Simulation summary

r2SCAN gives a (110) slab of zinc-blende aluminum nitride (slab thickness = 4.7 Å) a specific surface energy of 2.64 J/m^2.
MACE-MPA-0+D3(BJ) (machine-learned potential) predicts that the (010) surface of Ta2O5 (Cmmm) (19.7 Å film) has a specific surface energy of 0.92 J/m^2.
PBEsol gives a (010) slab of Ni₂Pd₃PtSi₃ (Amm2) (slab thickness = 5.3 Å) a specific surface energy of 2.14 J/m^2.
PW91 gives a (110) slab of InYN₂ (P4/mmm) (slab thickness = 4.8 Å) (remark: doubtful: it includes the strain energy of another functional's geometry) a specific surface energy of 0.73 J/m^2.
PET-OMat-S (machine-learned potential) predicts that the (100) surface of Si2CGe (Pmn21) (10.1 Å film) has a specific surface energy of 0.97 J/m^2.
PBEsol gives the (100) surface of In2Ga3As5 (C2) (9.2 Å film) a specific surface energy of 0.80 J/m^2.
PET-OMat-S (machine-learned potential) predicts that a (11-20) slab of CuPt-ordered GaInAs₂ (R3m) (slab thickness = 8.3 Å) has a specific surface energy of 0.45 J/m^2.
PBEsol gives the (10-10) surface of Mo3CP2 (R32) (7.8 Å film) a specific surface energy of 2.55 J/m^2.
LDA predicts that a (0001) slab of Ru₉Nb₂Ta (P-3m1) (slab thickness = 20.0 Å) (remark: doubtful: it includes the strain energy of another functional's geometry) has a specific surface energy of 2.72 J/m^2.
PBE predicts that a (110) slab of altaite (lead telluride) (slab thickness = 18.6 Å) has a specific surface energy of 0.26 J/m^2.
PET-MAD-S 1.6+D3(BJ) (machine-learned potential) gives a (11-20) slab of AlYN₂ (P3m1) (slab thickness = 8.6 Å) a specific surface energy of 1.10 J/m^2.
PBE predicts that a (11-20) slab of SnIn₃Au₂ (R3m) (slab thickness = 4.6 Å) has a specific surface energy of 0.58 J/m^2.